α-quartz SiO2 (P3_221), rhenium substitutional on silicon (ReSi), charge +1, spin 1, about C2 symmetry, nucleus: Re with 4 O at 1.82 to 1.83 Å, part of the defect and with the most spin | r²SCAN on HSE06 geometries (remark: transition-metal guests' couplings missed their lab check; the orbital term is left out, and may be large) | anisotropic ¹⁸⁷Re hyperfine constant b (A∥ = a + 2b): -31.5 MHz
wurtzite ZnO (P63mc), Re on Zn's site, charge +2, spin 3/2, about Cs symmetry, nucleus: Re with 5 O at 1.92 to 2.09 Å, part of the defect and with the most spin | r²SCAN on HSE06 geometries (remark: transition-metal guests' couplings missed their lab check; the orbital term is left out, and may be large) | anisotropic ¹⁸⁷Re hyperfine constant b (A∥ = a + 2b): -19.6 MHz